1. Aurivillius-phase SrBi2Ta2O9 (Cmc21), interstitial Ar: r²SCAN (remark: the guest may have taken a host atom's site) distance between Ar and its nearest neighbor O in the +2 charge state 2.72 Å
2. amorphous Ga-Zn oxide (Ga:Zn = 1:1), O atom (bonded to 2 Ga and 1 Zn; 3.74 Å from the defect) at interstitial H (charge -1; as a hydroxyl; nearest metals Zn at 2.4 Å, Zn at 2.4 Å, Zn at 2.6 Å, Zn at 2.7 Å and Zn at 3.2 Å): r²SCAN (remark: not checked against measurements; a learned potential made the glass; metals trap two of the electrons; includes a lasting rearrangement of the glass; without the cell's charged background, about 0.2 eV higher per unit of positive charge; with the core hole its sign may differ) initial-state ΔBE(O 1s) vs. the O mean in the defect-free film -0.58 eV, initial-state O 1s core-level binding energy shift relative to the same atom in the defect-free structure -0.21 eV